{"compound": "MgGa2SiN4", "space_group": "Pmm2", "system": "on the lattice of MgGa2GeN4", "method": "PBEsol", "calculated smallest valence-to-conduction band gap at the same k-point [eV]": 1.326}
{"compound": "GeO2", "space_group": "I4/m, No. 87", "method": "HSE06", "calculated E_gap [eV]": 4.97, "experiment": "GeO2 (rutile, P42/mnm): band gap = 4.6 eV"}